* CuFe₄Mo (space group No. 216): r2SCAN enthalpy of formation 0.22 eV/atom
* 6-manganese tetraphosphide: r2SCAN shifted to the HSE06 gap calculated onset–gap separation (E_onset − E_gap) 0.30 eV, E_onset (direct absorption, α = 10/μm) 2.44 eV, coefficient of direct absorption for 589 nm light 6.9 per μm, limiting efficiency of a 0.5-micrometre-thick solar cell based on the direct absorption spectrum 21.2 %
* Ta₅W₂ (space group No. 166): r2SCAN C11 331 GPa, C12 180 GPa, C13 168 GPa, C33 376 GPa, C44 75.8 GPa, C14 -5.0 GPa
* AlGe₃KO₈ (space group No. 8): r2SCAN enthalpy of formation -2.18 eV/atom
* FeGa₂Ti₈ (space group No. 71): r2SCAN ρλ along the worst axis 59.1 ×10⁻¹⁶ Ω m²
* Ca₂CuO₆Ru (space group No. 14): r2SCAN energy above the convex hull 31 meV atom⁻¹, cohesive energy 5.07 eV/atom, ρ_calc 5.11 g cm⁻³
* HfSc₆Zr₃ (space group No. 11): r2SCAN mean Bader charge on scandium atoms 0.96 e, mean Bader charge on hafnium atoms -1.82 e, mean Bader charge on zirconium atoms -1.31 e
* Ca₅N₄U (space group No. 12): r2SCAN NN U–N separation 2.24 Å, NN Ca–N separation 2.41 Å